DFT results

[TPSS] Al4AsSb3 [P-4m2]: calculated E_gap = 1.02 eV
[optB86b-vdW] RuSrBa2Se6 [I4/m, tetragonal]: near-Fermi-level density of states (DOS, window half-width ≈ 0.2 eV) = 0.669 states/eV per atom, spin polarization near the Fermi level = -26.32 %, highest spin magnetic moment among all atomic sites = 0.394 Bohr magnetons
[r2SCAN+D3(BJ)] SbOCl2Br [C2/m, monoclinic]: formation energy per atom = -0.93 eV atom⁻¹
[BEEF-vdW] VO2(R): minimum optical phonon frequency ω_min at the Γ point (imaginary modes negative) = -261.9 cm⁻¹